Crystal & System & Functional & Remark & Initial-state O 1s core-level binding energy shift relative to the O average in the defect-free film [eV] & Defect-induced initial-state shift in the O 1s binding energy of the same atom [eV] \\
\hline
low-density amorphous InGaZnO4 (4.75 g/cm³) & O atom (bonded to 2 In and 1 Zn; 3.27 Å from the defect) at interstitial H (charge -1; as H on metal; nearest metals In at 1.7 Å, In at 3.0 Å, Ga at 3.2 Å, In at 3.3 Å and Zn at 3.6 Å) & DFT (r2SCAN) & not checked against measurements; a learned potential made the glass; usually not the lowest form at this charge; without the cell's charged background, about 0.2 eV higher per unit of positive charge; with the core hole its sign may differ & -0.35 & -0.06 \\